## bare rutile SnO2(110), ordered monolayer of the thiol C12H23F3S (R-SH → RS* + H*, R = 12,12,12-trifluorododecyl, H* on a surface anion), 4.66 molecules per nm², 2 per cell
rev-vdW-DF2 results
remark: this kind of calculation missed its lab check; sensitive to the slab's thickness; such changes were mostly too negative; may be far off, as the layer closes the slab's gap
coating-induced vacuum level shift without band bending: -0.67 eV

## bare WC(0001), ending in W, ordered monolayer of the phosphonic acid C18H39O3P (R-PO(OH)2 → RPO3H* + ½ H2, R = octadecyl), 4.55 molecules per nm², 1 per cell
BEEF-vdW on rev-vdW-DF2 geometries results
remark: this kind of calculation missed its lab check; such changes were mostly too negative
work function change upon coating: -2.79 eV

## bare β-Mo2N(001), ordered monolayer of the thiol C12H26S (R-SH → RS* + ½ H2, R = dodecyl), 5.54 molecules per nm², 1 per cell
r²SCAN+rVV10 on rev-vdW-DF2 geometries results
remark: this kind of calculation missed its lab check; r2SCAN+rVV10's magnetism here may be an artefact; such changes were mostly too negative
work function change upon coating: -0.58 eV

## bare tetragonal SrTiO3(001), SrO-ended, ordered monolayer of the thiol C12H26S (R-SH → RS* + H*, R = dodecyl, H* on a surface anion), 4.95 molecules per nm², 3 per cell
rev-vdW-DF2 results
remark: this kind of calculation missed its lab check; such changes were mostly too negative; protons moved, so the layer isn't quite the equation's product
coating-induced vacuum level shift without band bending: 1.92 eV

## bare m-ZrO2(001) surface, ordered monolayer of the phosphonic acid C4H11O3P (R-PO(OH)2 → RPO3H* + H*, R = butyl, H* on a surface anion), 2.48 molecules per nm², 2 per cell
r²SCAN+rVV10 on rev-vdW-DF2 geometries results
remark: this kind of calculation missed its lab check; such changes were mostly too negative; the surface may rebuild to a lower form; protons moved, so the layer isn't quite the equation's product; includes a rearrangement of the surface
coating-induced vacuum level shift without band bending: -1.73 eV

## bare Al(111), ordered monolayer of the carboxylic acid C5H10O2 (R-COOH → RCOO* + ½ H2, R = butyl), 4.84 molecules per nm², 1 per cell
optB88-vdW on rev-vdW-DF2 geometries results
remark: this kind of calculation missed its lab check; such changes were mostly too negative; noisy by about 0.05 eV; a thicker slab binds a little more weakly
work function change upon coating: -1.71 eV

## bare W(110), ordered monolayer of C6H6O (R-OH → RO* + ½ H2, R = phenyl), 4.72 molecules per nm², 2 per cell
BEEF-vdW on rev-vdW-DF2 geometries results
remark: this kind of calculation missed its lab check; such changes were mostly too negative; a ring has leant over, and binds through its carbons
work function change upon coating: -1.08 eV

## bare (100)-oriented TiC surface, ordered monolayer of the phosphonic acid C4H11O3P (R-PO(OH)2 → RPO3H* + ½ H2, R = butyl), 3.06 molecules per nm², 2 per cell
BEEF-vdW on rev-vdW-DF2 geometries results
remark: this kind of calculation missed its lab check; such changes were mostly too negative
work function change upon coating: -0.02 eV

## pristine (010) surface of β-Ga2O3, ordered monolayer of the thiol C10H5F17S (R-SH → RS* + H*, R = 1H,1H,2H,2H-perfluorodecyl, H* on a surface anion), 2.91 molecules per nm², 2 per cell
BEEF-vdW on rev-vdW-DF2 geometries results
remark: this kind of calculation missed its lab check; such changes were mostly too negative
coating-induced vacuum level shift without band bending: 0.04 eV

## adsorbate-free Ta(110) surface, ordered monolayer of the thiol C12H23F3S (R-SH → RS* + ½ H2, R = 12,12,12-trifluorododecyl), 3.26 molecules per nm², 1 per cell
rev-vdW-DF2 results
remark: this kind of calculation missed its lab check; such changes were mostly too negative
work function change upon coating: -1.31 eV

## bare Ni(111), ordered monolayer of the sulfonic acid C8H18O3S (R-SO3H → RSO3* + ½ H2, R = octyl), 3.85 molecules per nm², 1 per cell
rev-vdW-DF2 results
remark: this kind of calculation missed its lab check; such changes were mostly too negative
work function change upon coating: -0.40 eV

## bare Re(0001), ordered monolayer of the amine C6H7N (R-NH2 → RNH2*, R = phenyl), 5.08 molecules per nm², 2 per cell
BEEF-vdW on rev-vdW-DF2 geometries results
remark: this kind of calculation missed its lab check; such changes were mostly too negative; not every molecule is bonded to the surface
work function change upon coating: -1.82 eV

## adsorbate-free Mo(110) surface, ordered monolayer of the carboxylic acid C12H24O3 (R-COOH → RCOO* + ½ H2, R = 11-hydroxyundecyl), 4.77 molecules per nm², 1 per cell
r²SCAN+rVV10 on rev-vdW-DF2 geometries results
remark: this kind of calculation missed its lab check; such changes were mostly too negative; a carboxylate has bent over, and binds through its carbon too
work function change upon coating: -0.35 eV

## adsorbate-free Au(111) surface, ordered monolayer of the carboxylic acid C7H6O2 (R-COOH → RCOO* + ½ H2, R = phenyl), 3.92 molecules per nm², 2 per cell
optB88-vdW on rev-vdW-DF2 geometries results
remark: this kind of calculation missed its lab check; such changes were mostly too negative; noisy by about 0.05 eV; without the herringbone reconstruction
work function change upon coating: -0.99 eV

## uncovered (10-10) surface of hexagonal wurtzite-type ZnO, ordered monolayer of the thiol C2H6S (R-SH → RS* + H*, R = ethyl, H* on a surface anion), 2.98 molecules per nm², 1 per cell
r²SCAN+rVV10 on rev-vdW-DF2 geometries results
remark: this kind of calculation missed its lab check; such changes were mostly too negative
coating-induced vacuum level shift without band bending: -1.08 eV

## bare CoSi2(111), ending in a Si-Co-Si trilayer, ordered monolayer of the carboxylic acid C7H6O2 (R-COOH → RCOO* + ½ H2, R = phenyl), 3.28 molecules per nm², 2 per cell
optB88-vdW on rev-vdW-DF2 geometries results
remark: this kind of calculation missed its lab check; such changes were mostly too negative; noisy by about 0.05 eV
work function change upon coating: -2.31 eV

## bare NiAl(110), ordered monolayer of the thiol C4H10S (R-SH → RS* + ½ H2, R = butyl), 4.33 molecules per nm², 1 per cell
r²SCAN+rVV10 on rev-vdW-DF2 geometries results
remark: this kind of calculation missed its lab check; such changes were mostly too negative
work function change upon coating: -1.41 eV

## 4H-polytype SiC(0001) with every topmost Si atom bearing one OH, ordered monolayer of the silanetriol C11H24O3Si (O-H* + R-Si(OH)3 → O-Si(OH)2R* + H2O, R = undec-10-enyl), 4.88 molecules per nm², 2 per cell
rev-vdW-DF2 results
remark: this kind of calculation missed its lab check; on the hexagonally stacked one of this polytype's two terraces; such changes were mostly too negative; the silanes aren't cross-linked; the uncoated slab has two close forms, which differ in work function
coating-induced vacuum level shift without band bending: 0.24 eV

## bare Ir(111), ordered monolayer of the phosphonic acid C6H6F9O3P (R-PO(OH)2 → RPO3H* + ½ H2, R = 1H,1H,2H,2H-perfluorohexyl), 2.24 molecules per nm², 1 per cell
BEEF-vdW on rev-vdW-DF2 geometries results
remark: this kind of calculation missed its lab check; such changes were mostly too negative
work function change upon coating: -0.76 eV

## bare α-Al2O3(1-102), ordered monolayer of the alcohol C8H18O (R-OH → RO* + H*, R = octyl, H* on a surface anion), 4.11 molecules per nm², 1 per cell
BEEF-vdW on rev-vdW-DF2 geometries results
remark: this kind of calculation missed its lab check; such changes were mostly too negative
coating-induced vacuum level shift without band bending: -0.41 eV

## bare (110)-oriented RuAl surface, ordered monolayer of the phosphonic acid C4H11O3P (R-PO(OH)2 → RPO3* + H2, R = butyl), 3.99 molecules per nm², 1 per cell
BEEF-vdW on rev-vdW-DF2 geometries results
remark: this kind of calculation missed its lab check; r2SCAN+rVV10's magnetism here may be an artefact; such changes were mostly too negative
work function change upon coating: -1.18 eV

## adsorbate-free Ru(0001) surface, ordered monolayer of the phosphonic acid C6H6F9O3P (R-PO(OH)2 → RPO3H* + ½ H2, R = 1H,1H,2H,2H-perfluorohexyl), 2.65 molecules per nm², 1 per cell
r²SCAN+rVV10 on rev-vdW-DF2 geometries results
remark: this kind of calculation missed its lab check; such changes were mostly too negative
work function change upon coating: -1.39 eV

## adsorbate-free Co(0001) surface, ordered monolayer of the thiol C12H26S (R-SH → RS* + ½ H2, R = dodecyl), 5.44 molecules per nm², 2 per cell
optB88-vdW on rev-vdW-DF2 geometries results
remark: this kind of calculation missed its lab check; such changes were mostly too negative; noisy by about 0.05 eV
work function change upon coating: -1.72 eV

## bare Rh(111), ordered monolayer of the carboxylic acid C12H25NO2 (R-COOH → RCOO* + ½ H2, R = 11-aminoundecyl), 5.36 molecules per nm², 1 per cell
optB88-vdW on rev-vdW-DF2 geometries results
remark: this kind of calculation missed its lab check; such changes were mostly too negative; noisy by about 0.05 eV
work function change upon coating: -2.10 eV

## adsorbate-free Ag(111) surface, ordered monolayer of the sulfonic acid C8H18O3S (R-SO3H → RSO3* + ½ H2, R = octyl), 3.47 molecules per nm², 1 per cell
rev-vdW-DF2 results
remark: this kind of calculation missed its lab check; such changes were mostly too negative
work function change upon coating: -0.83 eV

## clean (001) surface of tetragonal, β-Mo2N-structured W2N, ordered monolayer of the thiol C12H26S (R-SH → RS* + ½ H2, R = dodecyl), 3.64 molecules per nm², 2 per cell
r²SCAN+rVV10 on rev-vdW-DF2 geometries results
remark: this kind of calculation missed its lab check; such changes were mostly too negative
work function change upon coating: -0.80 eV

## clean rutile GeO2 (110) surface, ordered monolayer of the amine C6H7N (R-NH2 → RNH2*, R = phenyl), 4.2 molecules per nm², 3 per cell
rev-vdW-DF2 results
remark: this kind of calculation missed its lab check; sensitive to the slab's thickness; such changes were mostly too negative; not every molecule is bonded to the surface
coating-induced vacuum level shift without band bending: -2.42 eV

## uncoated θ-TaN(0001) whose outermost layer is Ta, ordered monolayer of the thiol C6H6S (R-SH → RS* + ½ H2, R = phenyl), 3.84 molecules per nm², 2 per cell
r²SCAN+rVV10 on rev-vdW-DF2 geometries results
remark: this kind of calculation missed its lab check; such changes were mostly too negative; a ring has leant over, and binds through its carbons
work function change upon coating: -2.38 eV

## bare (10-10)-oriented AlN surface, ordered monolayer of the sulfonic acid C10H5F17O3S (R-SO3H → RSO3* + H*, R = 1H,1H,2H,2H-perfluorodecyl, H* on a surface anion), 3.24 molecules per nm², 1 per cell
rev-vdW-DF2 results
remark: this kind of calculation missed its lab check; such changes were mostly too negative
coating-induced vacuum level shift without band bending: 0.05 eV

## bare hexagonal La2O3(0001), ordered monolayer of the carboxylic acid C5H10O2 (R-COOH → RCOO* + H*, R = butyl, H* on a surface anion), 3.74 molecules per nm², 2 per cell
rev-vdW-DF2 results
remark: this kind of calculation missed its lab check; such changes were mostly too negative; includes a rearrangement of the surface
coating-induced vacuum level shift without band bending: -0.94 eV

## bare GaN(10-10), ordered monolayer of the carboxylic acid C19H38O2 (R-COOH → RCOO* + H*, R = octadecyl, H* on a surface anion), 4.06 molecules per nm², 2 per cell
rev-vdW-DF2 results
remark: this kind of calculation missed its lab check; such changes were mostly too negative
coating-induced vacuum level shift without band bending: -1.02 eV

## adsorbate-free Pt(111) surface, ordered monolayer of the phosphonic acid C7H9O3P (R-PO(OH)2 → RPO3H* + ½ H2, R = benzyl), 4.28 molecules per nm², 2 per cell
BEEF-vdW on rev-vdW-DF2 geometries results
remark: this kind of calculation missed its lab check; such changes were mostly too negative
work function change upon coating: -1.65 eV